Calculated properties

* Ni2Fe, slab model of the (001) surface, roughly 9 angstroms thick: EV93 density of states within about 0.2 eV of the Fermi level 0.867 states/eV per atom, spin polarisation near the Fermi level -62.50 %, largest spin moment on one atom 3.040 μB
* La2Ni2In in P4/mbm, (100) surface, 7.5 Å film: DFT-PBEsol density of states within about 0.2 eV of the Fermi level 0.730 states/eV per atom
* ZnPt5Ta4 in P4/mmm, no. 123: HISS density of states within about 0.2 eV of the Fermi level 0.304 states/eV per atom
* (100)-oriented FeScC2 surface in P4/nmm, no. 129, d_slab = 9.9 Å: DFT-r2SCAN density of states within about 0.2 eV of the Fermi level 0.297 states/eV per atom, spin polarisation near the Fermi level 1.15 %, largest spin moment on one atom 2.832 μB
* (11-20)-oriented AuMn2C surface in R-3m, no. 166, d_slab = 5.8 Å: DFT-HSE06 density of states within about 0.2 eV of the Fermi level 0.281 states/eV per atom, spin polarisation near the Fermi level 8.40 %, largest spin moment on one atom 3.475 μB
* (100)-oriented Co2Fe3Mn surface in Cmmm, no. 65, d_slab = 7.9 Å: DFT-HSE06 density of states within about 0.2 eV of the Fermi level 0.203 states/eV per atom, spin polarisation near the Fermi level 32.80 %, largest spin moment on one atom 4.171 μB
* Co5Fe4 in I4/mmm, no. 139: EV93 density of states within about 0.2 eV of the Fermi level 0.765 states/eV per atom, spin polarisation near the Fermi level -64.94 %, largest spin moment on one atom 2.733 μB
* (110)-oriented Nb2Ta4C5 surface in C2/m, no. 12, d_slab = 4.5 Å: DFT-PBEsol density of states within about 0.2 eV of the Fermi level 0.758 states/eV per atom
* ZnIn5Ga4 in C2/m, (100) surface, 8.4 Å film: DFT-r2SCAN (remark: doubtful) density of states within about 0.2 eV of the Fermi level 0.463 states/eV per atom
* RhV7 in I4/mmm, no. 139: DFT-PBEsol density of states within about 0.2 eV of the Fermi level 0.842 states/eV per atom, shear modulus (Hill average) 77.45 GPa, Young's modulus (Hill average) 207.7 GPa, elastic constant C11 308.9 GPa, elastic constant C12 193.5 GPa, elastic constant C13 149.0 GPa
* Ga4Au2Sr3 in C2/m, no. 12: DFT-PBEsol density of states within about 0.2 eV of the Fermi level 0.485 states/eV per atom
* (10-10)-oriented CrZrGe surface in P-62m, no. 189, d_slab = 11.7 Å: DFT-PBEsol density of states within about 0.2 eV of the Fermi level 0.711 states/eV per atom, spin polarisation near the Fermi level 6.68 %, largest spin moment on one atom 2.470 μB
* Sc4CS3 in I4/mmm, (100) surface, 5.0 Å film: r2SCAN+D3(BJ) density of states within about 0.2 eV of the Fermi level 0.430 states/eV per atom
* (100)-oriented FeCr4 surface in C2/m, no. 12, d_slab = 11.5 Å: DFT-r2SCAN (remark: doubtful) density of states within about 0.2 eV of the Fermi level 0.829 states/eV per atom, spin polarisation near the Fermi level 3.43 %, largest spin moment on one atom 2.823 μB
* (010)-oriented SnGaAg2Sr surface in Imm2, no. 44, d_slab = 6.7 Å: r2SCAN+SOC (remark: doubtful) density of states within about 0.2 eV of the Fermi level 0.411 states/eV per atom
* (110)-oriented AlZnLa surface in C2/m, no. 12, d_slab = 7.9 Å: DFT-r2SCAN density of states within about 0.2 eV of the Fermi level 0.744 states/eV per atom